compound	system	functional	remark	ΔE_mix vs. isostructural 2D BiOCl and 2D YOCl [meV/atom]
Y3BiO4Cl4	sheet	PBE	doubtful: it includes the strain energy of another functional's geometry	12.11
YBiO2Cl2	isolated sheet	RPBE	doubtful: it includes the strain energy of another functional's geometry	7.654